First-principles data

Within r2SCAN, the (010) surface of LaAsS (Pnma) (9.8 Å film) is found to have a surface energy of 1.3 J m-2.
Within HSE06, monoclinic SrInClBr2 (P2_1/m) is found to have an E_form of -1.8 eV/atom.
A (010) slab of monoclinic Cd2HgZn2S5 (Cm) (6.0 Å slab) was studied in r2SCAN, where its calculated band gap Eg equals 2.1 eV.
A neutral missing germanium atom (v_Ge) (6-fold site) in monoclinic CdZnGeO4 (Cm) (28 atoms/cell) was studied in r2SCAN+rVV10 (remark: doubtful), where its calculated largest spacing between adjacent energy levels near the Fermi level equals 0.357 eV.